Simulation summary

According to rev-vdW-DF2, the reaction Al(C2H5)(Cp)* → Al(C2H5)* + (Cp)* on Al/Cu-terminated θ-CuAl2(101) (remark: this method missed its lab check) has an activation energy from the adsorbed reactant of 0.19 eV.